At the DFT-HSE06 level, one H bound in an O vacancy of amorphous InGaSnZnO (atomic ratio In:Ga:Sn:Zn = 2:1:1:2) (remark: a learned potential made the glass; not checked against measurements; the RPA puts such levels lower in energy; some of its traps are shallow in r2SCAN, and may ionise in a larger cell; at some sites another trap is over 1 eV lower) shows a standard deviation over sites of the Fermi level at which charge states +1 and -1 have equal formation energy of 0.29 eV and a standard deviation over sites of the transition level ε(+1/-1), including any exothermic hop at each charge of 0.32 eV.

At the DFT-r2SCAN level, interstitial H in amorphous In-Sn-O with an In/Sn atomic ratio of 5/1 (remark: a learned potential made the glass; not checked against measurements; the RPA puts such levels lower in energy; some of its traps are shallow in r2SCAN, and may ionise in a larger cell) shows a standard deviation over sites of the Fermi level at which charge states +1 and -1 have equal formation energy of 0.30 eV and a standard deviation over sites of the transition level ε(+1/-1), including any exothermic hop at each charge of 0.31 eV.

At the HSE06 (relaxed in HSE06) level, interstitial O in amorphous InGaZnO4 of low density (4.75 g/cm³) (remark: a learned potential made the glass; not checked against measurements, and a related check on crystals missed) shows a standard deviation over sites of the Fermi level at which charge states -1 and -2 have equal formation energy of 0.20 eV and a width (standard deviation) of the distribution over sites of VBM-referenced (-1/-2) transition levels of 0.22 eV.

According to HSE06 (relaxed in HSE06), substitutional hydrogen on an oxygen site, H_O, in amorphous indium tin zinc oxide (In:Sn:Zn = 4:1:1) (remark: a learned potential made the glass; not checked against measurements; the RPA puts such levels lower in energy; some of its traps are shallow in r2SCAN, and may ionise in a larger cell; leaves out sites that trap nothing; at some sites another trap is over 1 eV lower) has a standard deviation over sites of the Fermi level at which charge states +1 and -1 have equal formation energy of 0.35 eV.